Calculated properties

Task: estimate the r2SCAN+rVV10 result for Ag<sub>2</sub>MnGaSe<sub>4</sub> in No. 82 (at a temperature of 300 K).
Answer: median free path of the heat carriers 21 nm, median speed of heat-carrying phonons 1.4 km s⁻¹ and median lifetime of the phonons responsible for heat conduction 13 ps

Task: estimate the DFT (r2SCAN) result for Sc<sub>3</sub>AlO<sub>6</sub> in No. 36.
Answer: elastic stiffness constant C<sub>44</sub> 66.9 GPa, elastic stiffness constant C<sub>55</sub> 65.9 GPa and elastic stiffness constant C<sub>66</sub> 34.9 GPa

Task: estimate the DFT (r2SCAN) result for α-FeP<sub>4</sub>.
Answer: avg. on-site spring constant k of Fe 310 N/m and avg. on-site spring constant k of P 247 N/m

Task: estimate the DFT (r2SCAN) result for Gd<sub>3</sub>AuO<sub>6</sub> in No. 2.
Answer: vibrational free energy at 50 K 56 meV per atom, vibrational free energy at 100 K 53 meV per atom, vibrational free energy at 200 K 41 meV per atom, vibrational free energy at 298 K 20 meV per atom, vibrational free energy at 600 K -80 meV per atom and vibrational free energy at 1000 K -271 meV per atom